Calculated properties

TiMo in Cmmm
functional: DFT-PBE
mean atomic volume: 15.9 Å³/atom

PbSnSe2Te, freestanding sheet
functional: LDA (VWN)
calculated bandgap energy: 0.00 eV